Simulation summary

S1 Te2 Ti2 in P$\bar{3}$m1, no. 164
functional: rev-vdW-DF2
magnetization M: 0.00 μ_B/atom

Hf7 Ir3 in P6$_3$mc, no. 186
functional: r²SCAN
magnetization M: 0.00 μ_B/atom

H3 O5 V2 in Cm, no. 8
functional: r2SCAN+rVV10
magnetization M: 0.00 μ_B/atom

F1 O3 V2 in Pca2$_1$, no. 29
functional: r2SCAN+U+rVV10
magnetization M: 0.50 μ_B/atom